{"compound": "GeTi2", "space_group": "P6_3/mmc", "method": "r2SCAN", "reflectivity for light of wavelength 450 nm [%]": 48, "reflectivity for light of wavelength 550 nm [%]": 52, "reflectivity for light of wavelength 633 nm [%]": 52, "reflectivity for light of wavelength 650 nm [%]": 53}
{"compound": "Bi2F12Zn", "space_group": "P-1", "method": "r2SCAN+rVV10", "shear modulus μ [GPa]": 18.6, "Young modulus [GPa]": 45.8, "transverse contraction ratio": 0.23, "mass per unit volume [g cm⁻³]": 5.93, "bulk modulus (K) [GPa]": 28.1, "universal anisotropy index (5G_V/GR + KV/KR − 6)": 0.52}
{"compound": "Fr2RbCmF6", "space_group": "Fm-3m", "method": "r2SCAN", "net magnetic moment [μB per formula unit]": 7, "magnetization [T]": 0.34}
{"compound": "SiH2SeS", "space_group": "P1", "method": "r2SCAN+rVV10", "energy above the hull (EAH) [meV atom⁻¹]": 57, "cohesive energy per atom [eV atom⁻¹]": 3.38, "mass per unit volume [g cm⁻³]": 2.58}
{"compound": "Rh2TiZr3", "space_group": "P4/mmm", "method": "r2SCAN", "DOS at EF [per eV per atom]": 0.72}
{"compound": "Co4HfIn", "space_group": "F-43m", "method": "r2SCAN", "magnetization M [μ_B/atom]": 1.1}
{"compound": "Ba2PtSr2", "space_group": "C2/m", "method": "r2SCAN+rVV10", "Drude plasma energy ħΩ_p [eV]": 1.84, "rms electron group velocity at EF [×10⁵ m/s]": 3.40, "ρ0λ product [×10⁻¹⁶ Ω m²]": 52.6, "plasma frequency along the direction where it is lowest [eV]": 1.75, "Drude plasma energy (maximum over directions) [eV]": 2.01, "electrical resistivity times electron mean free path (ρ·λ) for transport along the best axis [×10⁻¹⁶ Ω m²]": 44.5}
{"compound": "TlInSnCl6", "space_group": "P312", "method": "HSE06", "computed VBM–CBM gap [eV]": 3.4}
{"compound": "SeTa2Te2", "space_group": "C2/m", "method": "r2SCAN+rVV10", "Drude plasma energy ħΩ_p [eV]": 2.38, "rms electron group velocity at EF [×10⁵ m/s]": 3.65, "ρ0λ product [×10⁻¹⁶ Ω m²]": 34.4, "plasma frequency along the direction where it is lowest [eV]": 0.75, "Drude plasma energy (maximum over directions) [eV]": 3.69, "electrical resistivity times electron mean free path (ρ·λ) for transport along the best axis [×10⁻¹⁶ Ω m²]": 15.3}
{"compound": "C13H19NO7", "space_group": "P21", "method": "r2SCAN+rVV10", "average electron effective mass [m_e]": 8.40}
{"compound": "CuNiScY", "space_group": "Amm2", "method": "r2SCAN", "yttrium electric field gradient (Vzz) [×10²¹ V/m²]": -1.43, "ηQ(Y)": 0.71, "scandium electric field gradient (Vzz) [×10²¹ V/m²]": 1.52, "ηQ(Sc)": 0.15, "Sc quadrupolar coupling constant CQ (absolute value) [MHz]": 8.09, "highest NQR transition frequency for Sc [MHz]": 1.73}
{"compound": "CoNi", "space_group": "R-3m", "method": "r2SCAN", "shear modulus μ [GPa]": 99.7, "Young modulus [GPa]": 261, "transverse contraction ratio": 0.31, "mass per unit volume [g cm⁻³]": 9.22, "bulk modulus (K) [GPa]": 224, "universal anisotropy index (5G_V/GR + KV/KR − 6)": 1.6, "experimental value": "CoNi (fcc, Fm-3m): shear modulus 69.6 GPa, Young's modulus 183.4 GPa (tensile test)"}
{"compound": "C16H11ClO2", "space_group": "P-1", "method": "r2SCAN+rVV10", "electron DOS mass mde [m_e]": 4.4, "300 K effective density of conduction-band states NC [cm⁻³]": 2.3e+20, "energy separation to the next conduction band [eV]": 0.27, "hole mass [m_e]": 4.5, "m*_DOS,h [m_e]": 7.3, "hole effective density of states (Nv) at 300 K [cm⁻³]": 4.9e+20}
{"compound": "BiC2NaO6", "space_group": "C2/c", "method": "r2SCAN+SOC", "spin-orbit-induced spin splitting in the valence band [meV]": 0.00, "spin-splitting parameter α of the valence band [eV Å]": 0.00, "conduction band spin-splitting energy [meV]": 0.00, "conduction band spin splitting parameter αc [eV Å]": 0.00}
{"compound": "SrIr2Sb2", "space_group": "C2/m", "method": "r2SCAN", "volume-normalized absorption cross section of a small nanosphere in water (400–700 nm) [μm²/μm³]": 16, "volume-normalized absorption cross section of a small nanosphere in water (700–1350 nm) [μm²/μm³]": 8.0}
{"compound": "HgH2SeBr2", "space_group": "Cmc21", "method": "HSE06", "computed VBM–CBM gap [eV]": 2.9}